Calculated properties

At the r2SCAN level, the (111) surface of V3Ga2N (P4132) shows a surface energy of 1.97 J/m2.
At the r2SCAN level, YZrRh$_2$ (No. 225) shows a bulk modulus of 142 GPa.
According to r²SCAN+U, a neutral V$_{\mathrm{O}}$ center in Mg$_2$Ni$_2$Ta$_2$O$_9$ (No. 60) (oxygen-rich environment) has a formation energy of 5.55 eV.
At the r2SCAN level, U$_2$ZrO$_4$Cl$_8$ (No. 2) shows a density of 3.89 g/cm³, an energy above competing phases of 53 meV/atom and a cohesive energy of 4.96 eV/atom.
At the r2SCAN level, Sc$_2$HfGeSe$_6$ (No. 148) shows a formation energy of -1.44 eV/atom.
At the r²SCAN+rVV10 level, In$_{15}$GaN$_{16}$ (No. 156) shows a formation energy of -0.17 eV/atom.
At the HSE06 level, CaCu$_3$O$_4$ (No. 223) shows a net magnetic moment of 0.00 μB/atom.
At the r2SCAN level, the K₂O₄RbV(011) surface (Pnma) shows a surface energy of 0.38 J/m2.
According to r2SCAN, the (10$\bar{1}$2) Sc$_3$Ni$_7$B$_2$ surface (No. 194) (spin-restricted) has a surface energy of 2.25 J/m2.
According to the Wannier-Mott model (on r²SCAN's masses and permittivity), AgSbO$_3$ (No. 51) (remark: by the Wannier-Mott model) has a computed binding energy of the exciton that the optical gap counts of 0.14 eV.
At the DD-r²SCANH with spin-orbit coupling level, ZnBe$_3$O$_4$ (No. 121) shows an excess of the least direct gap over the band gap by DD-r2SCANH of 0.00 eV.
According to r2SCAN, CsRbMg$_2$P$_2$ (No. 129) has a bulk modulus of 25 GPa.
At the r²SCANh level, Ag$_{23}$CuS$_8$Br$_8$ (No. 8) shows a formation energy of -0.29 eV/atom.
According to r2SCAN, PaPdGa$_4$Sb (No. 123) (remark: the magnetic order is undecided) has a net magnetic moment of 0.00 μB/atom.
According to r²SCAN+U+rVV10, the (101) AgNiF$_6$ surface (No. 2) has a surface energy of 0.46 J/m2.
According to r²SCAN+rVV10, the (001) Ni$_{11}$Ge$_3$S$_2$ surface (No. 139) has a work function of 5.31 eV.